First-principles data

zinc-blende CdTe [F-43m], temperature: 300 by r2SCAN+rVV10 -> κ_L along c at 300 K (r2SCAN-BTE) 5.58 W/m·K [measured: thermal conductivity 6.3 W/(m K) (cubic, 300 K)]
monoclinic Gd4Al4O11 [Pm] by r2SCAN+rVV10, an upper bound -> stabilisation energy of the polar phase relative to the non-polar reference 34.8 meV atom⁻¹, polarization switching barrier 34.8 meV atom⁻¹
monoclinic AsS2 [C2/m] by G0W0 with spin-orbit coupling -> computed bandgap 1.64 eV
Lu4MgGe4 [Pnma], (100) surface by r2SCAN meta-GGA -> surface energy σ 1.07 J m-2
tetragonal BeCdSn2As4 [I-42m] by r2SCAN+rVV10 -> crystallographic density D_x 5.53 g cm⁻³, decomposition energy ΔE_d (compound minus competing phases) 10 meV atom⁻¹, cohesive energy E_c 3.26 eV atom⁻¹
CuVF6 [P-1] by r2SCAN meta-GGA -> maximum local magnetic moment 0.75 μ_B, μ_0M 0.00 T
Sc2S3 [R-3] by r2SCAN+rVV10 -> net spin moment 0.00 μB per atom
B3 BeS by r2SCAN meta-GGA -> lattice contribution to the thermal conductivity along a at 300 K (Boltzmann transport, r2SCAN functional) 149.78 W/m·K, lattice thermal conductivity along the b axis at 300 K (BTE, r2SCAN) 149.78 W/m·K, κ_L along c at 300 K (r2SCAN-BTE) 149.78 W/m·K, mean free path above which phonons carry half of the heat at 300 K (Boltzmann transport, r²SCAN) 153.5 nm, κ_L (avg., isotopically pure, 300 K, r2SCAN-BTE) 162.37 W/m·K, four-phonon contribution to the total scattering rate of heat-carrying phonons at 300 K (BTE, r2SCAN) 5.2 %